DFT results

At the r²SCAN+rVV10 level, a 5-atom Co cluster on bare monoclinic ZrO2(-111) (lowest heaped or upright form) shows a minimum Co–Co distance within the cluster of 2.20 angstrom, a closest contact with a surface O atom of 1.91 angstrom, a net Bader charge of the cluster of 0.61 e, a total Hirshfeld spin moment of the cluster of 9.2 μ_B and an E_adh (vs. isolated cluster at its as-adsorbed geometry, positive if bound) of 6.15 eV.
According to r²SCAN+rVV10, a 3-atom Co cluster on bare CoSi2(111), ending in a Si-Co-Si trilayer (lowest flat-lying form) (remark: the flat form isn't level) has a minimum Co–Co distance within the cluster of 2.39 angstrom, a closest contact with a surface Si atom of 2.25 angstrom, a net Bader charge of the cluster of -0.12 e, a total Hirshfeld spin moment of the cluster of 5.0 μ_B and an E_adh (vs. isolated cluster at its as-adsorbed geometry, positive if bound) of 11.16 eV.